Computed values

Q: What does r2SCAN+rVV10 give for H2O adsorbed on a full inhibitor layer of octylphosphonic acid (bound by OctPO3H2 + OH* → PC8H17O3* + H* + H2O; 5.0 per nm²) on amorphous HfO₂ with 6.7 OH per 100 Å² of surface (1.19 nm² of surface per supercell) (remark: one patch of a glass that a learned potential made)?
A: The minimum interatomic distance between H of the adsorbed molecule and O of the substrate surface is 1.87 angstrom and the net Bader charge of the adsorbed molecule is -0.02 e.